Rh6PdPt (P4/mmm)
functional: r2SCAN
L* value: 92
a* value: 0.00
CIELAB b*: 2
CIELAB chroma C*: 2

ordered Zr3In0.25Al0.75 (P4/mmm)
functional: r2SCAN
L* value: 80
a* value: -3
CIELAB b*: 0.00
CIELAB chroma C*: 3